First-principles data

Calculations on an O atom (bonded to 1 In, 1 Ga and 1 Zn at 1.83 to 2.14 Å) in underdense amorphous InGaZnO₄ of density 4.75 g/cm³ (defect-free, melt-quenched sample 4) with HSE06 on r²SCAN geometries (remark: such values missed their lab check; a learned potential made the glass) yield an oxygen-17 quadrupolar coupling C_Q of 5.24 MHz.